{"formula": "SiH3SiH2SiH2 adsorbed on the Ni/Si-terminated (111) surface of NiSi precovered with 1.3 iPr-amd per nm²", "case": "1.54 nm² cell, iPr-amd: N,N'-diisopropylacetamidinate", "xc": "optB88-vdW//rev-vdW-DF2", "remark": "the same calculation in rev-vdW-DF2 missed its lab check on clean surfaces", "E_f (vs. SiH4(g), H2(g)) [eV]": -0.98}
{"formula": "Ti2CN", "sg": "I4_1/amd", "case": "vacancy-mediated yttrium diffusion, ordered-alloy cell, substitutional defect at Ti as a complex with a Ti monovacancy", "xc": "r2SCAN", "remark": "this method missed its lab check", "Ea for diffusion at constant cv [eV]": 4.23}